Simulation summary

Compound, Symmetry, Functional, Excess of the smallest direct bandgap over the fundamental bandgap at the DD-r2SCANH level [eV]
LaTeBr, Pnma, DD-r²SCANH with spin-orbit coupling, 0.02